Simulation summary

Fm-3m BaO(100) on F-43m GaAs(100), fit 2
functional: r2SCAN+rVV10
interfacial work of separation: 1.19 J/m^2
minimum interfacial distance: 1.91 Å
dipole potential step across the interface: -2.77 eV

CuInSe2 (110)/GaAs (110) stack
functional: r2SCAN+rVV10
interfacial work of separation: 1.35 J/m^2
minimum interfacial distance: 2.33 Å
dipole potential step across the interface: 0.0986 eV

Zr (0001)/Lu2O3 (110) stack
functional: r2SCAN+rVV10
remark: this method failed a lab check: work of separation
interfacial work of separation: 1.78 J/m^2

Ta2O5 (100) covered by CuAu (101)
functional: r2SCAN+rVV10
remark: this method failed a lab check: a work of adhesion's change between two substrates
interfacial work of separation: 0.830 J/m^2
interfacial work of adhesion (bounded above by 2γ of the metal): 0.834 J/m^2
wetting angle θ: 114 degrees

InBi (102)/Bi2MgO6 (101) stack, fit 2
functional: r2SCAN+rVV10
remark: this method failed a lab check: work of separation
interfacial work of separation: 2.36 J/m^2

LaPb3 (110)/AlN (11-20) stack
functional: r2SCAN+rVV10
remark: this method failed a lab check: work of separation
interfacial work of separation: 0.952 J/m^2

RhSi (100)/MgF2 (100) stack
functional: r2SCAN+rVV10
remark: this method failed a lab check: work of separation
interfacial work of separation: 0.381 J/m^2

Hf2Si (101)/MgAg (100) stack, fit 3
functional: r2SCAN+rVV10
interfacial work of separation: 2.71 J/m^2
minimum interfacial distance: 2.44 Å
Φ(Hf2Si) − Φ(MgAg): -0.727 eV